DFT results

1. zinc-blende GaP [No. 216], Zn_Ga–H_i center, charge -1, spin 1/2, about Cs symmetry, nucleus: P with 1 H at 1.51 Å, 3 Ga at 2.34 to 2.58 Å and 1 Zn at 2.42 Å, 2.58 Å from the atom with the most spin: r2SCAN on HSE06 geometries (remark: this charge is never the stable one; the isotropic part lacks core polarization) ³¹P isotropic hyperfine interaction a_iso 361 MHz, ³¹P anisotropic hyperfine coupling constant b (A∥ = a + 2b) -23.5 MHz
2. low quartz (SiO2), P_Si–Zr_Si center, charge 0, spin 1/2, about C1 symmetry, nucleus: P with 4 O at 1.58 to 1.73 Å, part of the defect and with the most spin: DD-PBE0 on HSE06 geometries (remark: this charge is never the stable one; the isotropic part lacks core polarization) ³¹P isotropic hyperfine interaction a_iso 3424 MHz, ³¹P anisotropic hyperfine coupling constant b (A∥ = a + 2b) 158 MHz